[DFT (r2SCAN)] YCu2O4 [I41/a], Zr_Y center, 1 in every 4 substituted: ΔE_sub = -0.59 eV
[PET-OMat-S (machine-learned potential)] Cd2Zn2S3Te [R3m], (11-20) surface, 8.1 Å film: γ_surf = 0.14 J/m^2
[hybrid DFT (HSE06)] MoRu2Ni2 [Fmm2]: theoretical band-gap energy = 0.00 eV
[HSE06+D3] SnP2O6F2 [P-3], nanosheet, 2 layers thick: theoretical band-gap energy = 6.74 eV
[DFT-PBEsol] K2CdSnS4 [I-4], (100) slab, 10.9 Å thick film: electron affinity = 3.96 eV
[DFT-PBEsol] Cd8Zr3TiO16 [P2]: formation energy from the elements = -2.06 eV atom⁻¹
[SevenNet-0 (machine-learned potential)] Au5In [P2/m], (110) slab, 11.4 Å thick film (remark: doubtful: the cells may differ in a second way, such as a distortion that only some of them made, so their differences needn't come from the stated change): γ_surf = 0.52 J/m^2
[optB88-vdW] Zr2Ta2MoC5 [C2/m]: density of states within about 0.4 eV of the Fermi energy = 0.300 states/eV per atom
[SG4] ordered MgS0.8Se0.2 [I4/mmm]: incompressibility = 77 GPa
[DSH] ZnSiO3 [Ibam]: theoretical widest band gap in the vicinity of the Fermi level = 8.003 eV, theoretical energy separation between the highest filled and lowest empty states = 8.003 eV
[DFT-PBEsol] YSc3Pd8Cu4 [Immm]: density of states within about 0.4 eV of the Fermi energy = 0.326 states/eV per atom, enthalpy of mixing ΔH_mix from the I4/mmm end members ScPd2Cu and YPd2Cu = 4.580 meV/atom
[hybrid DFT (HSE06)] TaPtZn2 [P4mm], (110) surface, 6.0 Å film: theoretical band-gap energy = 0.00 eV
[DFT (r2SCAN)] Zr5AgIn4 [P4/mmm]: density of states within about 0.4 eV of the Fermi energy = 0.626 states/eV per atom
[r2SCAN+rVV10] YNi4Zn8 [C2/m], neutral C_i center, 26-atom host supercell: density of states within about 0.4 eV of the Fermi energy = 0.446 states/eV per atom
[hybrid DFT (HSE06)] BiSF, O_S center in a sheet, 25% O doping (remark: doubtful): ionization energy = 7.54 eV
[DFT-PBEsol] hP12-WB2 [P63/mmc], Fe_W center, 1 in every 16 substituted: ΔE_sub = 0.88 eV
[DFT-PBEsol] SrMg6Ga2 [P4/mmm], neutral Mg vacancy (site 3 of 3), 36-atom cell, from the pure elements: formation enthalpy = 1.27 eV
[DFT-PBEsol] TlHSnF6 [P1], Sb_Sn center, 1 in every 4 substituted (remark: doubtful): ΔE_sub = 1.68 eV
[BLYP] InGaZnO4 [R3m], Au substituting for In, 1 in 4: total spin magnetic moment of the cell = 1.999 μ_B, maximum local spin moment = 0.847 μ_B
[DFT (r2SCAN)] Sn3SeTe2 [P-3m1], P_Se center, 1 in every 4 substituted: a-axis lattice constant = 4.385 Å, unit-cell parameter c = 10.77 Å, ⟨d⟩ from the doped site to its 6 NNs = 2.891 Å, per-atom volume change ΔV/V0 = -2.014 %
[DFT-PBEsol] Cd2TaNbO7 [Cm]: median photon energy of the optical transitions = 7.442 eV, enthalpy of mixing ΔH_mix from the C2/m end members Cd2Nb2O7 and Cd2Ta2O7 = -0.269 meV/atom
[mTASK] WSTe [Pm], nanosheet, 2 layers thick: effective mass of electrons = 0.40 m0
[DFT-PBEsol] IrInO4 [I41md], (110) surface, 7.0 Å film: vacuum work function = 6.13 eV
[DFT (LDA)] Na2ZnPH [P21/m], (010) slab, 9.9 Å thick film: theoretical band-gap energy = 1.49 eV